compound & symmetry & case & theory & remark & result \\
\hline
tetragonal MgGeP2 & #122 & ε_[001] = +1.6%, uniaxial & r2SCAN & - & energy relative to the unstrained cell 0.811 meV/atom; uniaxial stress, positive in tension 0.755 GPa \\
Sr4HfPbO8 & P2/m & +6.75% shear strain between [001] and [010] & PBEsol & - & energy relative to the unstrained cell 13.13 meV/atom; shear stress 4.150 GPa \\
cubic C & #227 & ε_[111] = -1.2%, uniaxial & LCBOP (force field) & - & energy relative to the unstrained cell 3.229 meV/atom; uniaxial stress, positive in tension -15.70 GPa \\
tetragonal Na2GeN2 & #139 & biaxially strained by +1.5% in the (100) plane, cell otherwise fixed & PBEsol & - & energy relative to the unstrained cell 2.737 meV/atom; mean in-plane stress, positive in tension 1.735 GPa \\
rhombohedral ordered Sn0.1Ge0.3Si0.6 & #160 & under biaxial strain of -1.2% in the (0001) plane & r2SCAN & - & energy relative to the unstrained cell 3.970 meV/atom; mean in-plane stress, positive in tension -2.433 GPa \\
trigonal SnLaRbBr6 & #149 & under biaxial strain of +1% in the (11-20) plane & r2SCAN & - & energy relative to the unstrained cell 0.244 meV/atom; mean in-plane stress, positive in tension 0.095 GPa \\
beta-Ga2Se3 & Cc & +0.8% biaxial strain in the (001) plane & r2SCAN+rVV10 & - & energy relative to the unstrained cell 0.858 meV/atom; mean in-plane stress, positive in tension 0.684 GPa \\
alpha-Ti & - & under biaxial strain of -1.2% in the (10-10) plane & GFN1-xTB (tight binding) & - & energy relative to the unstrained cell 3.340 meV/atom; mean in-plane stress, positive in tension -2.963 GPa \\
ScRuCo2C & P4/mmm & -1% biaxial strain in the (001) plane & PET-OMat-S (machine-learned potential) & - & energy relative to the unstrained cell 3.206 meV/atom; mean in-plane stress, positive in tension -4.371 GPa \\
CsCl-type PdMn & - & under biaxial strain of -2.4% in the (001) plane & HSE06 & not the ground state; doubtful & energy relative to the unstrained cell -10.56 meV/atom \\
P & Amm2 & -2% biaxial strain in the (001) plane & r2SCAN+D3(BJ) & - & energy relative to the unstrained cell 6.700 meV/atom; mean in-plane stress, positive in tension -2.569 GPa \\
3R-CuYO2 & - & [11-20]–[1-100] shear strain: +4.5% & LDA & - & energy relative to the unstrained cell 5.804 meV/atom; shear stress 2.769 GPa \\
tetragonal Ba2GeO4 & #139 & ε_[001] = -1%, uniaxial & MACE-MPA-0 (machine-learned potential) & - & energy relative to the unstrained cell 0.636 meV/atom; uniaxial stress, positive in tension -1.340 GPa \\
rhombohedral ordered Sc0.5In0.5N & #160 & ε_[0001] = +1.5%, uniaxial & vdW-DF-cx & - & energy relative to the unstrained cell 1.851 meV/atom; uniaxial stress, positive in tension 2.659 GPa \\
monoclinic HfO2 & P21/c & -2% biaxial strain in the (010) plane & r2SCAN & - & energy relative to the unstrained cell 8.314 meV/atom; mean in-plane stress, positive in tension -5.661 GPa \\
rhombohedral ordered ScTe0.5S0.5 & #160 & under biaxial strain of -1% in the (11-20) plane & PET-OMat-S (machine-learned potential) & - & energy relative to the unstrained cell 2.077 meV/atom; mean in-plane stress, positive in tension -1.619 GPa \\
rhombohedral ordered CdS0.2Se0.2Te0.6 & #160 & +1.6% [0001] uniaxial strain, lateral dimensions fixed & PET-OMAD-S (machine-learned potential) & - & energy relative to the unstrained cell 1.834 meV/atom; uniaxial stress, positive in tension 1.176 GPa \\
rhombohedral ordered In0.5Al0.5N & #166 & under biaxial strain of +1.2% in the (0001) plane & PET-OMAD-S+D3(BJ) (machine-learned potential) & - & energy relative to the unstrained cell 5.152 meV/atom; mean in-plane stress, positive in tension 6.568 GPa \\
trigonal ZnCdMgO3 & #164 & ε_[0001] = -2%, uniaxial & PBEsol & - & energy relative to the unstrained cell 2.933 meV/atom; uniaxial stress, positive in tension -4.364 GPa \\
hexagonal CuLaO2 & #194 & under biaxial strain of +1% in the (0001) plane & r2SCAN & - & energy relative to the unstrained cell 1.760 meV/atom; mean in-plane stress, positive in tension 1.688 GPa \\
rhombohedral ordered Ba0.8Sr0.2Te & #166 & ε_[0001] = +1.2%, uniaxial & MS-PBEl & - & energy relative to the unstrained cell 0.605 meV/atom; uniaxial stress, positive in tension 0.398 GPa \\
tetragonal AlGa2N3 & #119 & biaxially strained by -2.25% in the (110) plane, cell otherwise fixed & r2SCAN & - & energy relative to the unstrained cell 17.01 meV/atom; mean in-plane stress, positive in tension -11.06 GPa \\
rhombohedral ordered Mg0.4Cd0.6S0.6Se0.4 & #160 & under biaxial strain of -1.5% in the (0001) plane & r2SCAN & - & energy relative to the unstrained cell 3.447 meV/atom; mean in-plane stress, positive in tension -1.452 GPa \\
rhombohedral BiOsBa2O6 & #148 & ε_[1-100] = -0.75%, uniaxial & B3LYP & not the ground state; doubtful: the cells may differ in a second way, such as a distortion that only some of them made, so their differences needn't come from the stated change & energy relative to the unstrained cell 0.132 meV/atom; uniaxial stress, positive in tension 0.602 GPa \\